Calculated properties

Formula  Case  Method  Remark  Formation energy relative to the as-built neutral site at charge 0 [eV]
regular Hf atom (as a self-trapping site) near the interface of amorphous HfO2 on amorphous InGaZn4O7  3.4 Å into the amorphous HfO2 from interface 2, at a site bonded to 6 O, Fermi level at the VBM of amorphous InGaZn4O7  HSE06  one site in one model; not checked against measurements  0.00
a regular Si atom (as a self-trapping site) near the interface of HfO2/SiO2 on Si(110)  0.2 Å into the amorphous HfO2 from interface 3, the second interface of SiO2 with HfO2, at a site bonded to 4 O, Fermi level at the VBM of Si  HISS  one site in one model; not checked against measurements  0.00